Computed values

crystal & space group & system & functional & principal ¹⁷O hyperfine value (smallest in size) [MHz] & principal ¹⁷O hyperfine value (middle in size) [MHz] & principal ¹⁷O hyperfine value (largest in size) [MHz] & core-polarization part of the isotropic ¹⁷O hyperfine coupling [MHz] \\
\hline
α-quartz SiO2 & P3221 & B on Si's site next to interstitial F, charge -1, spin 1/2, about C1 symmetry, nucleus: O with 2 Si at 1.66 to 1.84 Å, part of the defect and with the most spin & HSE06 & 75.9 & 76.3 & -184 & 74.1 \\